First-principles data

When Pt2CoNiCu4Al8 (space group Fmm2) is calculated with r2SCAN+rVV10 (remark: doubtful: it includes the strain energy of another functional's geometry), the energy of formation is -0.5 eV per atom.
We ran LDA on HfTi2N3 (space group C2/c) and found that its energy of formation is -2.4 eV per atom.
When Rb₂LiInCl₆ (space group Fm3̄m) is calculated with LDA (remark: doubtful: it includes the strain energy of another functional's geometry), the energy of formation is -1.8 eV per atom.
When FeAg₃ (space group Pm3̄m) is calculated with MACE-MPA-0 (machine-learned potential) (remark: not the ground state), the energy of formation is 0.4 eV per atom.
We ran LDA on SnCSi₂₂ (space group P1) (remark: doubtful: it relaxed to a cell whose proportions differ from the given one's by over 8%) and found that its energy of formation is 0.1 eV per atom.
We ran PBE on In4PAs2Sb (space group Cmmm) (remark: doubtful: it includes the strain energy of another functional's geometry) and found that its energy of formation is 0.0 eV per atom.
When ordered HfGe₀.₅Si₁.₅N₄ (space group Cm) is calculated with PET-OMat-S (machine-learned potential), the energy of formation is -0.8 eV per atom.
When Ge₇C (space group P4̄3m) is calculated with PBEsol, the energy of formation is 0.3 eV per atom.
We ran PBE+D3(BJ) on InTe (space group P6̄m2) and found that its energy of formation is -0.3 eV per atom. Experiment gives InTe (I4/mcm) a formation enthalpy of -17.2 kcal/mol (298 K).
We ran PBE on TaVRu₂ (space group P4/mmm) (remark: doubtful: it includes the strain energy of another functional's geometry) and found that its energy of formation is -0.3 eV per atom.
We ran SevenNet-l3i5 (machine-learned potential) on PtCuTeS (space group I4̄m2) and found that its energy of formation is 0.0 eV per atom.
We ran r2SCAN on rock-salt ZrN and found that its energy of formation is -1.9 eV per atom. In the lab, it shows a formation enthalpy of -1.9 eV/atom (cubic).
When TiTa (space group Cmmm) is calculated with optB86b-vdW (remark: doubtful: it includes the strain energy of another functional's geometry), the energy of formation is 0.1 eV per atom.
When ScSbSe₂Te (space group R3m) is calculated with LDA, the energy of formation is -1.0 eV per atom.
We ran PBE on MoSi₃C₄ (space group P4̄3m) (remark: not the ground state) and found that its energy of formation is 0.2 eV per atom.
When SiS2-type BeCl₂ is calculated with r2SCAN+D3(BJ), the energy of formation is -1.6 eV per atom. As measured, BeCl2 (Ibam) has a formation enthalpy of -117.1 kcal/mol (α', direct combustion of elements).